First-principles data

1. TiMoB4 (#191): DFT-r2SCAN volume 8.6 Å³ per atom
2. SrLa4Ti4O15 (#158): DFT-r2SCAN (remark: without LO-TO splitting) top zone-centre optical mode 785 cm⁻¹
3. sodalite-type zinc oxide: DFT-HSE06 calculated energy gap 2.70 eV; vs experiment: ZnO (phase not stated): band gap = 3.2 eV (probably optical gap)
4. stannous sulfate (#62): r2SCAN+rVV10 density ρ 4.31 g/cm^3, energy relative to competing phases 54 meV per atom, cohesive energy Ec 4.51 eV atom⁻¹; vs experiment: density = 4.15 g/cm³ (experimental, not X-ray)
5. RbSb3Se5 (Pnma): DFT-r2SCAN ε∞ 11.83
6. In2GeAs2 (#44): DFT-r2SCAN heat of formation -0.26 eV atom⁻¹
7. CsSrPS4 (#62): r2SCAN+rVV10 dn_avg/dP 49.31 10⁻³ per GPa, largest stress-optical coefficient 19.07 per TPa, max. AOFM for longitudinal acoustic waves 70.1 10⁻¹⁵ s³/kg, maximum Brillouin figure of merit n⁷p²/(ρv) 1020.6 10⁻⁹ m² s/kg
8. Ir2BeAl (#225): DFT-r2SCAN volume 12.2 Å³ per atom
9. thallium(I) selenide (#157): r2SCAN+rVV10 calculated energy gap 1.03 eV
10. Cs2SeS (#44): r2SCAN+rVV10 volume 44.4 Å³ per atom
11. PdGeSe (#198): r2SCAN+rVV10 calculated energy gap 0.06 eV
12. CsInSiF6 (#216): the Bethe-Salpeter equation (on r2SCAN's bands) Bethe-Salpeter binding energy Eb of the first singlet exciton 1.650 eV, energy of the first bright exciton relative to the lowest singlet exciton 0.000 meV, splitting between the lowest singlet and the first non-dark singlet 0.000 meV, first bright exciton's total oscillator strength 16.38 per nm³, polarization-maximized oscillator strength of the lowest bright excitonic transition 16.4 per nm³, singlet–triplet energy gap ΔEST 2022.5 meV
13. SrPdN (#131): phonons alone in PBEsol, at 300 K electron MFP at 300 K 28.9 nm
14. Ba2Sb (#139): DFT-r2SCAN volume 43.6 Å³ per atom
15. KSrTaO4 (#129): r2SCAN+rVV10 volume 14.8 Å³ per atom
16. lanthanum oxyiodide (#129): optB86b-vdW magnetization M 0.00 μB/atom